First-principles data

When Sn2Ge5C (space group Pm, No. 6) is calculated with vdW-DF2, the average DOS within approximately ±0.4 eV of the Fermi level is 0.178 states/eV per atom.
We ran DFT-r2SCAN on Cd substituting for Pd (Cd_Pd) in V-Pd compound VPd3 (space group Pm-3m, No. 221) (1 out of 24) (remark: not the ground state) and found that its maximum site-projected spin moment is 1.894 μ_B.
We ran DFT-PBEsol on a neutral N interstitial in Mn2PtNi9 (space group Cmmm) (24-atom cell, from the pure elements) and found that its formation enthalpy is -0.2 eV.
We ran DFT-PBEsol on Lu substituting for Sc (Lu_Sc) in barium scandium oxide (BaSc2O4) (space group I41/amd, No. 141) (1 out of 8) and found that its substitutional energy is 0.0 eV.
When a thin (100)-oriented layer of Fe-Pt-Ni compound FePt2Ni (≈9 Å thick, Fe → Mn substitution at the outermost Fe sites) is calculated with DFT-HSE06, the work function is 4.6 eV.
When a neutral Rh-on-Ti antisite in Ti6Rh7Al16 (space group Fm-3m) (29-atom cell) is calculated with DFT (LDA), the average DOS within approximately ±0.4 eV of the Fermi level is 0.507 states/eV per atom.
We ran BEEF-vdW on CsCl-type LaIn (space group Pm-3m) and found that its volume is 32 Å3/atom.
We ran DFT-r2SCAN on manganese rhenium cadmium germanide (Mn3Re3Cd2Ge4) (space group Cmmm, No. 65) and found that its polycrystalline longitudinal sound velocity is 4.787 km/s, its polycrystalline transverse sound velocity is 2.584 km/s and its Debye temperature from elastic wave velocities is 329.7 K.
We ran PBEsol+SOC on the (100) surface of CoNi2Cu (space group I4/mmm) (5.2 Å film) and found that its average DOS within approximately ±0.2 eV of the Fermi level is 1.373 states/eV per atom, its maximum site-projected spin moment is 1.910 μ_B and its maximum magnitude of the site-projected orbital moment is 0.140 μ_B.
We ran MS-B86bl on Pb substituting for In (Pb_In) (next to 8 In and 4 Y) in Y-Sc-In compound YScIn6 (space group P4/mmm, No. 123) (1 out of 24) (remark: doubtful: it includes the strain energy of another functional's geometry) and found that its substitutional energy is 0.2 eV.
We ran DFT-PBEsol on the Pt-Ni-Al compound Pt2Ni3Al5 (space group P4/mmm, No. 123) and found that its formation energy is -0.8 eV/atom.
We ran DFT-r2SCAN on the (100) face of Mg-Zn-Al compound Mg7Zn2Al2 (space group C2/m, No. 12) (10.6-Å-thick slab) and found that its work function is 3.8 eV.
We ran MS-B86bl on the (010) surface of Ca2GaSi (space group Amm2) (13.2 Å film) and found that its computed band gap is 0.0 eV.
When Ag substituting for Pd (site 1 of 2) in D022 NbPd3 (space group I4/mmm) (1 in 27) is calculated with DFT-r2SCAN, the lattice parameter a is 3.911 Å, the length of lattice vector c is 8.014 Å, the average distance from the impurity site to the 12 nearest atoms is 2.810 Å and the relative variation of the volume per atom is 0.394 %.
We ran DFT-HSE06 on InZnNO (space group Pca21, No. 29) and found that its computed largest energy gap near the Fermi level is 1.353 eV and its computed energy gap between occupied and unoccupied states is 1.353 eV.
When the Ru-Pt-Ag compound Ru3Pt2Ag (space group Cm, No. 8) is calculated with DFT-PBEsol, the Debye temperature from elastic wave velocities is 387.6 K.
We ran DFT-PBEsol on a neutral Ti vacancy defect (Vac_Ti) (site 2 of 2) in Ti6C5O (space group C2/m, No. 12) (supercell of 36 atoms) and found that its average DOS within approximately ±0.4 eV of the Fermi level is 0.238 states/eV per atom.
When a neutral Re vacancy (6-fold site) in Re3P4 (space group P-1) (35-atom cell) is calculated with r2SCAN+SOC, the average DOS within approximately ±0.4 eV of the Fermi level is 0.335 states/eV per atom.
We ran DFT-PBEsol on a neutral H interstitial defect (H_i) in calcium iridium gallium silicide (Ca2Ir2GaSi) (space group P4mm, No. 99) (supercell of 24 atoms) and found that its average DOS within approximately ±0.4 eV of the Fermi level is 0.369 states/eV per atom.
When HgPb2O2Cl2 (space group C2/m, No. 12) is calculated with DFT-HSE06, the computed band gap is 3.2 eV.
We ran r2SCAN+D3(BJ) on Bi2In2Sb2Te9 (space group C2/m) and found that its formation energy is -0.3 eV/atom.
When Mn substituting for Ge (Mn_Ge) in A15 Cr3Ge (1 out of 8) is calculated with r2SCAN+rVV10 (remark: doubtful), the cell spin magnetic moment is 2.66 μ_B.
When neutral Pt on the Fe site (Pt_Fe) in Fe-Co-Pt compound Fe2CoPt9 (space group P4/mmm, No. 123) (48-atom simulation cell, with respect to the elemental phases) is calculated with DFT-PBEsol (remark: not the ground state), the formation enthalpy is 0.5 eV.
When a thin (11-20)-oriented layer of Pd-Ag-Sn compound PdAgSn2 (≈10 Å thick, Sn → Ga substitution at the outermost Sn sites) is calculated with optB88-vdW, the work function is 4.4 eV.